First-principles data

[r2SCAN+D3(BJ)] SrIn2O4 in P21/m: mean electronic relative permittivity = 3.789, long-wavelength refractive index (mean over directions) = 1.947
[PBEsol] Bi3In4SbS12 in Pm: mean electronic relative permittivity = 10.47, long-wavelength refractive index (mean over directions) = 3.236
[LDA] ZnGa2HfN4 in I-42m: mean electronic relative permittivity = 6.439, long-wavelength refractive index (mean over directions) = 2.537, birefringence (extraordinary less ordinary index) = 0.057
[PBEsol] AlGa4As5 in I-4 (remark: doubtful): mean electronic relative permittivity = 12.84, mean lattice thermal conductivity at 300 K = 28.33 W/(m K), lattice thermal conductivity across the c axis at 300 K = 28.39 W/(m K), lattice thermal conductivity along the c axis at 300 K = 28.20 W/(m K), mean lattice thermal conductivity at 300 K with a single isotope of each element = 28.68 W/(m K), long-wavelength refractive index (mean over directions) = 3.584
[r2SCAN] Hf2N2S in I4/mmm: mean electronic relative permittivity = 5.623, long-wavelength refractive index (mean over directions) = 2.371
[r2SCAN] ZnMgS2 in Cm: mean electronic relative permittivity = 4.520, long-wavelength refractive index (mean over directions) = 2.126
[r2SCAN+D3(BJ)] Mg4SO3 in Amm2: mean electronic relative permittivity = 3.182, long-wavelength refractive index (mean over directions) = 1.784
[PBEsol] GeSe2 in C222_1, at the lattice parameters of SiSe2 (remark: doubtful): mean electronic relative permittivity = 9.781, long-wavelength refractive index (mean over directions) = 3.127; vs experiment: unstrained GeSe2 (phase not stated): refractive index 3.32 (at 589 nm, greatest principal value)
[PBEsol] Al4PAs2Sb in P-4m2 (remark: doubtful): mean electronic relative permittivity = 10.08, long-wavelength refractive index (mean over directions) = 3.174
[PBEsol] GaAlSi2O6 in P31m: mean electronic relative permittivity = 3.332, long-wavelength refractive index (mean over directions) = 1.825, birefringence (extraordinary less ordinary index) = 0.025
[r2SCAN+D3(BJ)] Ca2Sr2Rb3CsAs4 in Fmm2: mean electronic relative permittivity = 5.321, long-wavelength refractive index (mean over directions) = 2.307
[r2SCAN+D3(BJ)] Ga4S4TeSe in Imm2: mean electronic relative permittivity = 5.387, long-wavelength refractive index (mean over directions) = 2.321
[r2SCAN+D4] InCdLiSe3 in Cm, -1.2% biaxial strain parallel to (001): mean electronic relative permittivity = 5.724, long-wavelength refractive index (mean over directions) = 2.392
[r2SCAN] Mg3HgTe2Se2 in Amm2 (remark: doubtful): mean electronic relative permittivity = 5.975, long-wavelength refractive index (mean over directions) = 2.444
[PBEsol] Al3InPAs3 in Pmm2, -1% [010] uniaxial strain (remark: doubtful): mean electronic relative permittivity = 10.11, long-wavelength refractive index (mean over directions) = 3.180
[r2SCAN+D3(BJ)] TaGaBaO5 in C2/c: mean electronic relative permittivity = 4.007, long-wavelength refractive index (mean over directions) = 2.002
[r2SCAN] Al2MgS4 in P-42m: mean electronic relative permittivity = 4.191, long-wavelength refractive index (mean over directions) = 2.047, birefringence (extraordinary less ordinary index) = -0.070
[r2SCAN] InSiO3 in P-31m: mean electronic relative permittivity = 3.475, long-wavelength refractive index (mean over directions) = 1.864, birefringence (extraordinary less ordinary index) = 0.029
[PBEsol] Zn2HgMg2Te5 in R3m (remark: doubtful): mean electronic relative permittivity = 8.545, mean lattice thermal conductivity at 300 K = 2.044 W/(m K), lattice thermal conductivity across the c axis at 300 K = 2.662 W/(m K), lattice thermal conductivity along the c axis at 300 K = 0.810 W/(m K), mean lattice thermal conductivity at 300 K with a single isotope of each element = 2.081 W/(m K), long-wavelength refractive index (mean over directions) = 2.923
[PBEsol] Cd2Zn3Te5 in R3m (remark: doubtful): mean electronic relative permittivity = 9.009, mean lattice thermal conductivity at 300 K = 4.252 W/(m K), lattice thermal conductivity across the c axis at 300 K = 4.678 W/(m K), lattice thermal conductivity along the c axis at 300 K = 3.401 W/(m K), mean lattice thermal conductivity at 300 K with a single isotope of each element = 4.342 W/(m K), long-wavelength refractive index (mean over directions) = 3.001
[PBEsol] CaAl2Te4 in P4/nbm, +0.5% biaxial strain in the (001) plane (remark: doubtful): mean electronic relative permittivity = 8.695, long-wavelength refractive index (mean over directions) = 2.949
[PBEsol] Ag2BaSiSe3S in Cm (remark: doubtful): mean electronic relative permittivity = 7.670, long-wavelength refractive index (mean over directions) = 2.769
[r2SCAN] Pd2TiO6 in P-31m, at the lattice parameters of ZrPd2O6 (remark: doubtful): mean electronic relative permittivity = 13.24, long-wavelength refractive index (mean over directions) = 3.638
[LDA] K3H2F in Immm: mean electronic relative permittivity = 2.586, long-wavelength refractive index (mean over directions) = 1.608